First-principles data

DFT (PBEsol) gives the LiNiRhSb (101) surface (P4/nmm) (spin-unpolarized) an E_surf of 1.29 J m-2.
r2SCAN+rVV10 gives the AlCo2Rh3S8 (0001) surface (R3m) an E_surf of 0.93 J m-2.
r2SCAN meta-GGA predicts that the CaGa3Ni (100) surface (Pm-3m) (spin-unpolarized) has an E_surf of 0.64 J m-2.
r2SCAN meta-GGA predicts that the (30-1) surface of Ta3O6N (Cm) (remark: may be polar) has an E_surf of 1.30 J m-2.
r2SCAN meta-GGA predicts that the CoMn5N7Zn (10-1) surface (Cm) has an E_surf of 1.09 J m-2.
r2SCAN meta-GGA gives the F17K3Pb5Th (10-1) surface (P1) an E_surf of 0.36 J m-2.
r2SCAN meta-GGA gives the CsP2S6Tl (100) surface (Imm2) an E_surf of 0.12 J m-2.
r2SCAN+rVV10 predicts that the BrOP (100) surface (P212121) has an E_surf of 0.12 J m-2.
r2SCAN+rVV10 predicts that the (001) surface of Cs2MgTiTe4 (C2/c) has an E_surf of 0.23 J m-2.
r2SCAN meta-GGA gives the BSc2SeSi (20-23) surface (P-6m2) an E_surf of 1.16 J m-2.
r2SCAN+rVV10 predicts that the F6NbO2 (114) surface (Immm) (remark: perhaps lowered by a distortion) has an E_surf of 0.09 J m-2.
r2SCAN meta-GGA predicts that the FeRh2Sc (111) surface (P4/mmm) has an E_surf of 1.91 J m-2.
r2SCAN meta-GGA gives the (102) surface of NiCuAl4 (P4/mmm) (no spin) an E_surf of 1.52 J m-2.
r2SCAN+rVV10 predicts that the RaS3Zr (121) surface (Pnma) has an E_surf of 0.76 J m-2.
r2SCAN meta-GGA gives the Cd2O6PbTi (0001) surface (R3) an E_surf of 0.79 J m-2.
r2SCAN+rVV10 predicts that the Bi4Hf3Ir3LuNi (11-20) surface (R3m) (spin-unpolarized) has an E_surf of 1.67 J m-2.
r2SCAN meta-GGA gives the N2NbTi (10-10) surface (P63/mmc) an E_surf of 2.05 J m-2.
r2SCAN+rVV10 gives the (201) surface of SrZn2Sb2 (P4/nmm) an E_surf of 0.55 J m-2.
r2SCAN meta-GGA predicts that the ordered Hf0.5Ti0.5O2 (021) surface (P2/c) has an E_surf of 1.43 J m-2.
r2SCAN+rVV10 gives the La2Se5Zr (011) surface (Pnma) an E_surf of 0.68 J m-2.
DFT (PBEsol) predicts that the (01-12) surface of Cs6HgTl6Ge6 (R-3) has an E_surf of 0.17 J m-2.
DFT (PBEsol) predicts that the As2TiW (21-30) surface (P-6m2) has an E_surf of 2.07 J m-2.
r2SCAN meta-GGA predicts that the ClCu2S (213) surface (I-42d) has an E_surf of 0.36 J m-2.
r2SCAN meta-GGA gives the Be3MnNi4 (102) surface (P4/mmm) an E_surf of 2.59 J m-2.